Simulation summary

Nd-doped monoclinic ZrO₂ (P21/c) with Nd on 12.5% of cation sites and charge-compensating vacancies on 3.12% of O sites, relaxed lattice parameters and positions (zero stress), one Zr₂₈Nd₄O₆₂ SQS, no configurational averaging; DFT-PBEsol (remark: not checked against measurements; the polar phase is strongly distorted); relative energy with respect to the ferroelectric Pca2_1 phase -11.7 meV per formula unit
monoclinic (P21/c) ZrO2 with Y on 6.25% of the cation sites, Ti on 3.12% of the cation sites and compensating vacancies on 1.56% of the O sites, stress-free, one quasi-random Zr29Y2TiO63 cell; DFT-r2SCAN (remark: not checked against measurements); relative energy with respect to the ferroelectric Pca2_1 phase -47.4 meV per formula unit
tetragonal (P42/nmc) Hf0.5Zr0.5O2 with Dy on 12.5% of the cation sites and compensating vacancies on 3.12% of the O sites, stress-free, one quasi-random Hf14Zr14Dy4O62 cell; r²SCAN+rVV10 (remark: this method missed its lab check; the tetragonal cell is distorted, and is tetragonal only on average; nearer to cubic than to tetragonal); relative energy with respect to the ferroelectric Pca2_1 phase -24.8 meV per formula unit
monoclinic (P21/c) HfO2 with N on 6.25% of the anion sites and compensating vacancies on 3.12% of the O sites, stress-free, Hf32O58N4 cell; HSE06 on r²SCAN+rVV10 geometries (remark: not checked against measurements); relative energy with respect to the ferroelectric Pca2_1 phase -80.7 meV per formula unit
t-HfO₂ (space group P42/nmc) with uncompensated vacancies on 4.69% of the O sublattice, relaxed lattice, Hf₃₂O₆₁ simulation cell; DFT (LDA) (remark: the same calculation in r2SCAN+rVV10 missed its lab check); relative energy with respect to the ferroelectric Pca2_1 phase 56.4 meV per formula unit
t-Hf₀.₅Zr₀.₅O₂ (space group P42/nmc) co-doped with 12.5% Al and 6.25% Si on cation sites plus 3.12% compensating V_O per O site, relaxed lattice parameters and positions (zero stress), one Hf₁₃Zr₁₃Al₄Si₂O₆₂ SQS, no configurational averaging; DFT-PBEsol (remark: the same calculation in r2SCAN+rVV10 missed its lab check; the polar phase is strongly distorted; the tetragonal cell is distorted, and is tetragonal only on average); relative energy with respect to the ferroelectric Pca2_1 phase -94.4 meV per formula unit
Ge-doped m-Hf₀.₅Zr₀.₅O₂ (P21/c), 3.12 cat% Ge, relaxed lattice parameters and positions (zero stress), one Zr₁₆Hf₁₅GeO₆₄ SQS, no configurational averaging; DFT-PBEsol (remark: not checked against measurements); relative energy with respect to the ferroelectric Pca2_1 phase -53.1 meV per formula unit
antipolar Pbca ZrO₂ co-doped with 6.25% Y and 6.25% Gd on the cation sublattice and charge-compensated by 3.12% vacancies on the O sublattice, relaxed lattice parameters and positions (zero stress), one Zr₂₈Y₂Gd₂O₆₂ SQS, no configurational averaging; r²SCAN+rVV10 (remark: not checked against measurements; a more distorted form of the stress-free polar phase is lower); relative energy with respect to the ferroelectric Pca2_1 phase -20.6 meV per formula unit
Yb-doped monoclinic Hf₀.₅Zr₀.₅O₂ (P21/c) with Yb on 18.8% of cation sites and charge-compensating vacancies on 4.69% of O sites, relaxed lattice parameters and positions (zero stress), one Hf₁₃Zr₁₃Yb₆O₆₁ SQS, no configurational averaging; r²SCAN+rVV10 (remark: not checked against measurements; the polar phase is strongly distorted; the monoclinic phase is strongly distorted); relative energy with respect to the ferroelectric Pca2_1 phase -12.2 meV per formula unit
tetragonal (P42/nmc) ZrO₂ doped with 6.25 at.% Ti (cation basis), relaxed lattice parameters and positions (zero stress), one Zr₃₀Ti₂O₆₄ SQS, no configurational averaging; HSE06 on r²SCAN+rVV10 geometries (remark: the same calculation in r2SCAN+rVV10 missed its lab check); relative energy with respect to the ferroelectric Pca2_1 phase 19.8 meV per formula unit
Al-doped m-HfO₂ (P21/c, 6.25% cation substitution, 1.56% of O sites vacant for charge compensation, dopants filling successive cation planes normal to the polar-phase c axis), relaxed lattice, Hf₃₀Al₂O₆₃ simulation cell; DFT-r2SCAN (remark: not checked against measurements); relative energy with respect to the ferroelectric Pca2_1 phase -52.7 meV per formula unit
Be:Hf₀.₅Zr₀.₅O₂ in the antipolar Pbca phase, 6.25 cation% Be, with compensating V_O on 3.12% of O sites, relaxed lattice parameters and positions (zero stress), one Hf₁₅Zr₁₅Be₂O₆₂ SQS, no configurational averaging; DFT-r2SCAN (remark: not checked against measurements); relative energy with respect to the ferroelectric Pca2_1 phase 6.4 meV per formula unit
monoclinic P21/c HfO₂ with 12.5% of the cation sites substituted by Mo and 6.25% left vacant for charge compensation, relaxed lattice parameters and positions (zero stress), one Hf₂₆Mo₄O₆₄ SQS, no configurational averaging; DFT (LDA) (remark: not checked against measurements); relative energy with respect to the ferroelectric Pca2_1 phase -50.9 meV per formula unit
tetragonal (P42/nmc) Hf0.5Zr0.5O2 with N on 3.12% of the anion sites and compensating vacancies on 1.56% of the O sites, stress-free, one quasi-random Hf16Zr16O61N2 cell; DFT-PBEsol (remark: the same calculation in r2SCAN+rVV10 missed its lab check); relative energy with respect to the ferroelectric Pca2_1 phase 29.7 meV per formula unit
t-HfO₂ (space group P42/nmc) co-doped with 6.25% Al and 6.25% Sc on cation sites plus 3.12% compensating V_O per O site, relaxed lattice parameters and positions (zero stress), one Hf₂₈Al₂Sc₂O₆₂ SQS, no configurational averaging; DFT-PBEsol (remark: the same calculation in r2SCAN+rVV10 missed its lab check; the tetragonal cell is distorted, and is tetragonal only on average); relative energy with respect to the ferroelectric Pca2_1 phase -17.6 meV per formula unit
La-doped monoclinic HfO₂ (P21/c) with La on 18.8% of cation sites and charge-compensating vacancies on 4.69% of O sites, relaxed lattice parameters and positions (zero stress), one Hf₂₆La₆O₆₁ SQS, no configurational averaging; DFT (LDA) (remark: not checked against measurements; the polar phase is strongly distorted); relative energy with respect to the ferroelectric Pca2_1 phase 21.7 meV per formula unit